According to rev-vdW-DF2 with HSE06 band edges, a Ru interstitial in 4H-SiC (P63mc) (each chemical potential set to the energy per atom of the pure element) (remark: a lower state may be missing; not checked against measurements) has a ΔHf (EF = E_VBM + Eg/2) of 7.35 eV and a favored charge state for the Fermi level at the gap center of 2 e.
At the HSE06 hybrid DFT level, a Mo interstitial in wurtzite BeO (each chemical potential set to the energy per atom of the pure element) (remark: a lower state may be missing; a hybrid suits this metal reservoir poorly; not checked against measurements) shows a ΔHf (EF = E_VBM + Eg/2) of 12.39 eV, a favored charge state for the Fermi level at the gap center of 1 e, an E_f(q = +3, EF = E_VBM) of -0.69 eV, an E_f(q = +2, EF = E_VBM) of 3.01 eV, an E_f(q = +1, EF = E_VBM) of 7.61 eV and an E_f(q = 0, EF = E_VBM) of 13.72 eV.
At the HSE06 hybrid DFT level, a Zn atom occupying a Zr lattice site in HfZrO4 (Cmmm) (each chemical potential set to the energy per atom of the pure element) (remark: a hybrid suits this metal reservoir poorly; not checked against measurements) shows a ΔHf (EF = E_VBM + Eg/2) of 7.15 eV, a favored charge state for the Fermi level at the gap center of -2 e, an E_f(q = +3, EF = E_VBM) of 7.84 eV, an E_f(q = +2, EF = E_VBM) of 8.63 eV and an E_f(q = -2, EF = E_VBM) of 12.47 eV.
At the rev-vdW-DF2 with HSE06 band edges level, a Mn atom occupying a Ga lattice site in ZnInGaO4 (R3m) (each chemical potential set to the energy per atom of the pure element) (remark: not checked against measurements) shows a ΔHf (EF = E_VBM + Eg/2) of 0.38 eV and a favored charge state for the Fermi level at the gap center of 0.00 e.
At the r²SCAN+rVV10 with HSE06 band edges level, a Cd atom occupying an In lattice site in zinc-blende InP (each chemical potential set to the energy per atom of the pure element) (remark: not checked against measurements) shows a ΔHf (EF = E_VBM + Eg/2) of 0.84 eV and a favored charge state for the Fermi level at the gap center of -1 e.
According to r²SCAN with HSE06 band edges, a Li interstitial in α-Ga2O3 (R-3c) (each chemical potential set to the energy per atom of the pure element) (remark: a lower state may be missing; not checked against measurements) has a ΔHf (EF = E_VBM + Eg/2) of -1.87 eV and a favored charge state for the Fermi level at the gap center of 1 e.
At the r²SCAN with HSE06 band edges level, Er on Ga's site in CuAu-ordered GaAlAs2 (P-4m2) (an ordered alloy, with the pure elements as reservoirs) (remark: the guest's 4f shell is frozen; not checked against measurements) shows a ΔHf (EF = E_VBM + Eg/2) of -0.61 eV and a favored charge state for the Fermi level at the gap center of 0.00 e.
At the r²SCAN+rVV10 with HSE06 band edges level, Sc on W's site in 2H-WSe2 (P63/mmc) (with the pure elements as reservoirs) (remark: not checked against measurements) shows a ΔHf (EF = E_VBM + Eg/2) of -1.03 eV and a favored charge state for the Fermi level at the gap center of -1 e.
At the r²SCAN with HSE06 band edges level, a C interstitial in rhombohedral BaTiO3 (R3m) (each chemical potential set to the energy per atom of the pure element) (remark: a lower state may be missing; not checked against measurements) shows a ΔHf (EF = E_VBM + Eg/2) of 1.87 eV and a favored charge state for the Fermi level at the gap center of 4 e.
At the HSE06 hybrid DFT level, a Ni interstitial in zinc-blende BP (F-43m) (each chemical potential set to the energy per atom of the pure element) (remark: a lower state may be missing; a hybrid suits this metal reservoir poorly; not checked against measurements) shows a ΔHf (EF = E_VBM + Eg/2) of 2.67 eV, a favored charge state for the Fermi level at the gap center of 0.00 e, an E_f(q = +1, EF = E_VBM) of 2.43 eV and an E_f(q = 0, EF = E_VBM) of 2.67 eV.
At the r²SCAN+rVV10 with HSE06 band edges level, interstitial O in zinc-blende InAs (F-43m) (with the pure elements as reservoirs) (remark: a lower state may be missing; not checked against measurements) shows a ΔHf (EF = E_VBM + Eg/2) of -0.79 eV and a favored charge state for the Fermi level at the gap center of 0.00 e.
At the r²SCAN with HSE06 band edges level, interstitial H in β-MoSi2 (P6222) (with the pure elements as reservoirs) (remark: an unsure finite-size correction; not checked against measurements) shows a ΔHf (EF = E_VBM + Eg/2) of 1.85 eV and a favored charge state for the Fermi level at the gap center of 1 e.
According to rev-vdW-DF2 with HSE06 band edges, a P atom occupying a Se lattice site in zinc-blende ZnSe (F-43m) (each chemical potential set to the energy per atom of the pure element) (remark: not checked against measurements) has a ΔHf (EF = E_VBM + Eg/2) of 1.38 eV and a favored charge state for the Fermi level at the gap center of -1 e.
According to HSE06 hybrid DFT, interstitial P in Pb2ZrTiO6 (R3m) (with the pure elements as reservoirs) (remark: a lower state may be missing; an unsure finite-size correction; not checked against measurements) has a ΔHf (EF = E_VBM + Eg/2) of 0.73 eV, a favored charge state for the Fermi level at the gap center of 5 e and an E_f(q = +5, EF = E_VBM) of -9.09 eV.
According to r²SCAN with HSE06 band edges, a Co interstitial in t-ZrO2 (each chemical potential set to the energy per atom of the pure element) (remark: a lower state may be missing; not checked against measurements) has a ΔHf (EF = E_VBM + Eg/2) of 2.05 eV and a favored charge state for the Fermi level at the gap center of 2 e.
At the HSE06 hybrid DFT level, a Ga atom occupying a Cd lattice site in hawleyite (CdS) (each chemical potential set to the energy per atom of the pure element) (remark: not checked against measurements) shows a ΔHf (EF = E_VBM + Eg/2) of -0.56 eV, a favored charge state for the Fermi level at the gap center of 1 e and an E_f(q = +1, EF = E_VBM) of -1.61 eV.
At the r²SCAN+rVV10 with HSE06 band edges level, a Hf atom occupying a Bi lattice site in BiSbTe3 (P2/m) (ordered compound, μi set to the pure elements) (remark: an unsure finite-size correction; not checked against measurements) shows a ΔHf (EF = E_VBM + Eg/2) of -1.70 eV and a favored charge state for the Fermi level at the gap center of 1 e.
According to r²SCAN with HSE06 band edges, a Co interstitial in tetragonal perovskite PbTiO3 (each chemical potential set to the energy per atom of the pure element) (remark: a lower state may be missing; not checked against measurements) has a ΔHf (EF = E_VBM + Eg/2) of 1.02 eV and a favored charge state for the Fermi level at the gap center of 2 e.
According to rev-vdW-DF2 with HSE06 band edges, a S atom occupying an O lattice site in alpha-SnO (P4/nmm) (each chemical potential set to the energy per atom of the pure element) (remark: an unsure finite-size correction; not checked against measurements) has a ΔHf (EF = E_VBM + Eg/2) of 3.47 eV and a favored charge state for the Fermi level at the gap center of 0.00 e.
At the HSE06 hybrid DFT level, a P interstitial in zinc-blende AlAs (F-43m) (each chemical potential set to the energy per atom of the pure element) (remark: a lower state may be missing; not checked against measurements) shows a ΔHf (EF = E_VBM + Eg/2) of 3.23 eV, a favored charge state for the Fermi level at the gap center of -1 e and an E_f(q = -1, EF = E_VBM) of 4.27 eV.
According to r²SCAN with HSE06 band edges, La on Ca's site in CaF2 (Fm-3m) (with the pure elements as reservoirs) (remark: not checked against measurements) has a ΔHf (EF = E_VBM + Eg/2) of -1.42 eV and a favored charge state for the Fermi level at the gap center of 1 e.
At the rev-vdW-DF2 with HSE06 band edges level, an In atom occupying an Y lattice site in rhombohedral YOF (each chemical potential set to the energy per atom of the pure element) (remark: not checked against measurements) shows a ΔHf (EF = E_VBM + Eg/2) of 6.14 eV and a favored charge state for the Fermi level at the gap center of 0.00 e.
According to r²SCAN with HSE06 band edges, a Bi atom occupying an Al lattice site in alpha-Al2O3 (R-3c) (under the most favourable growth conditions for the dopant, Δμ_Bi = -1.77 eV and Δμ_Al = -6.62 eV relative to the elemental phases) (remark: not checked against measurements) has a ΔHf (EF = E_VBM + Eg/2) of 4.27 eV.
According to rev-vdW-DF2 with HSE06 band edges, interstitial K in Si2ON2 (Cmc21) (with the pure elements as reservoirs) (remark: a lower state may be missing; not checked against measurements) has a ΔHf (EF = E_VBM + Eg/2) of 0.22 eV and a favored charge state for the Fermi level at the gap center of 1 e.